crystal & space group & case & theory & remark & result \\
\hline
Cl substituting for one Ti atom 4.2 Å beneath the Si-terminated (021) surface of C49-TiSi2 & - & axes a < c < b, Cl relaxes off the site & r2SCAN+rVV10 on rescaled rev-vdW-DF2 geometries & the same calculation in rev-vdW-DF2 missed its lab check on pure metals; the real surface would probably be partly covered by its own adatoms; reference state: a host atom moved far off its site & E_seg (vs. equivalent site 4.5 Å deep, negative when this site is preferred) 0.95 eV \\
Ru & P63/mmc & interstitial F at the I1 stacking fault on (0001) & r²SCAN & not checked against measurements & E_seg at the most favorable fault site, negative for attraction to the fault -1.392 eV \\
silicon carbide (SiC) & P6_3mc & Na_i at the (0001) single Shockley SF (3,1), 4H polytype, Zhdanov numbers counted towards the Si face, charge +1 & PBEsol on rescaled r2SCAN geometries (VASP) & not checked against measurements; uncertain by about 0.005 eV from the potential step across the fault & energy of segregation from the guest's lower-energy side of the polar fault to its preferred site within or next to the fault (negative when bound) 0.007 eV \\
Ag in place of one Si atom in the top plane of the Co/Si-terminated CoSi(100) surface & - & - & r2SCAN+rVV10 on rescaled rev-vdW-DF2 geometries & the same calculation in rev-vdW-DF2 missed its lab check on pure metals; the slab may have a lower magnetic state & E_seg (vs. equivalent site 4.4 Å deep, negative when this site is preferred) -1.31 eV \\
aluminum phosphide (AlP) & F-43m & substitutional As on the P site at the (111) intrinsic stacking fault, charge 0 & HSE06 on r2SCAN geometries (VASP) & not checked against measurements & segregation energy at the site closest to the fault plane (negative = bound) -0.004 eV \\
Al replacing one Si atom at a depth of 0.6 Å in Ni-terminated δ-Ni2Si(100) & - & axes b < a < c & r2SCAN+rVV10 on rescaled rev-vdW-DF2 geometries & the same calculation in rev-vdW-DF2 missed its lab check on pure metals & E_seg (vs. equivalent site 3.5 Å deep, negative when this site is preferred) 0.29 eV \\
gallium antimonide (GaSb) & F-43m & Ge substituting for Ga at the (111) coherent twin boundary, a rotation twin, charge +1 & r²SCAN & not checked against measurements & dopant segregation energy at the site closest to the fault plane, taken from the side of the polar fault with the lower dopant energy, negative values meaning segregation is favored -0.015 eV \\
ruthenium aluminide (RuAl) & Pm-3m & substitutional Hf on the Ru site at the [001](110) unstable stacking fault & RPBE on r2SCAN geometries & not checked against measurements; the reference site may not be converged; the straight path's top, though a path that relaxes sideways is lower & segregation energy at the site closest to the fault plane (negative = bound) -0.419 eV \\
W & Im-3m & Ga on W's site at the top of the slip by 1/2[1-11] on (110) & RPBE on r2SCAN geometries & not checked against measurements & segregation energy at the site closest to the fault plane (negative = bound) -0.739 eV \\
gallium arsenide (GaAs) & F-43m & interstitial helium at a coherent (111) twin boundary, a rotation twin, charge 0 & PBEsol on rescaled r2SCAN geometries (VASP) & not checked against measurements & E_seg at the most favorable fault site, negative for attraction to the fault -0.176 eV \\
molybdenum (Mo) & Im-3m & Mo-site Nb at the energy barrier top for 1/2[1-11] shear on (110) & RPBE on r2SCAN geometries & not checked against measurements & segregation energy at the site closest to the fault plane (negative = bound) -0.009 eV \\
AlAs & F-43m & As vacancy at the antiphase boundary on (110), after sliding sideways from the ideal structure, charge +1 & HSE06 on r2SCAN geometries & not checked against measurements; the reference site may not be converged & segregation energy at the site closest to the fault plane (negative = bound) -1.295 eV \\
Au & Fm-3m & S on Au's site at the top of the slip by 1/6[11-2] on (111) & r²SCAN & not checked against measurements; a lower structure may be missing & segregation energy at the site closest to the fault plane (negative = bound) -0.133 eV; change in fault energy per 1% of sites, estimated for a dilute random solid solution -5.0 mJ/m² \\
silicon (Si) & Fd-3m & substitutional C on the Si site at the (111) intrinsic stacking fault, charge 0 & r²SCAN & not checked against measurements & segregation energy at the site closest to the fault plane (negative = bound) 0.059 eV; E_seg at the most stable site near the fault, negative for binding 0.003 eV; change in fault energy per 1% of sites, estimated for a dilute random solid solution -1.2 mJ/m² \\
indium nitride (InN) & P6_3mc & C substituting for In at an IDB*-type inversion domain boundary on (10-10), charge +1 & HSE06 on r2SCAN geometries & not checked against measurements & segregation energy at the site closest to the fault plane (negative = bound) -0.139 eV \\
Cu & Fm-3m & Y on Cu's site at the top of the slip by 1/2[1-10] on (110) & r²SCAN & not checked against measurements; the reference site may not be converged & segregation energy at the site closest to the fault plane (negative = bound) -0.686 eV \\
zinc sulphide (ZnS) & F-43m & substitutional Mn on the Zn site at the (111) intrinsic stacking fault, charge 0 & r²SCAN & not checked against measurements & segregation energy at the site closest to the fault plane (negative = bound) -0.014 eV; change in fault energy per 1% of sites, estimated for a dilute random solid solution -0.3 mJ/m² \\
HfN & Fm-3m & Ru on Hf's site at the coherent twin boundary through the cations on (111) & r²SCAN & not checked against measurements; the reference site may not be converged; a lower structure may be missing & segregation energy at the site closest to the fault plane (negative = bound) 0.093 eV; change in fault energy per 1% of sites, estimated for a dilute random solid solution 20.1 mJ/m² \\
gallium nitride (GaN) & P6_3mc & (0001) intrinsic stacking fault of type I2 with an H interstitial, charge +1 & HSE06 on r2SCAN geometries & not checked against measurements & minimum segregation energy over sites in the planar fault, for the side of the polar fault on which the defect has the lower energy, negative if bound to the fault -0.005 eV; minimum segregation energy over sites near the planar fault, for the side of the polar fault on which the defect has the lower energy, negative if bound to the fault -0.027 eV \\
Al & Fm-3m & Bi on Al's site at the coherent twin boundary on (111) & r2SCAN (VASP) & not checked against measurements & segregation energy at the site closest to the fault plane (negative = bound) -0.139 eV \\
aluminum nitride (AlN) & P6_3mc & Ti_Al at the (0001) I2 stacking fault, charge +1 & PBEsol on r2SCAN geometries & not checked against measurements & dopant segregation energy at the site closest to the fault plane, taken from the side of the polar fault with the lower dopant energy, negative values meaning segregation is favored 0.327 eV; minimum segregation energy over sites near the planar fault, for the side of the polar fault on which the defect has the lower energy, negative if bound to the fault 0.020 eV \\
nickel monoaluminide (NiAl) & Pm-3m & tantalum on an aluminum site at an antiphase domain boundary lying on (110), with a shift of 1/2[1-11], after sliding sideways from the ideal structure & RPBE on r2SCAN geometries & not checked against measurements & segregation energy at the site closest to the fault plane (negative = bound) -0.163 eV \\
scandium trialuminide (Al3Sc) & Pm-3m & manganese on an aluminum site at an antiphase domain boundary lying on (111), with a shift of 1/2[1-10] & r²SCAN & not checked against measurements & segregation energy at the site closest to the fault plane (negative = bound) 0.050 eV; E_seg at the most stable site near the fault, negative for binding -0.414 eV; change in fault energy per 1% of sites, estimated for a dilute random solid solution -0.7 mJ/m² \\
osmium (Os) & P6_3/mmc & Mo_Os at the (0001) I2 stacking fault & RPBE on r2SCAN geometries & not checked against measurements; the reference site may not be converged & segregation energy at the site closest to the fault plane (negative = bound) -0.024 eV \\